Task: estimate the PBEsol result for Si with 1 added Pt and 3 added H (charge state +1, configuration 861614).
Answer: energy difference ΔE with respect to the starting configuration -0.89 eV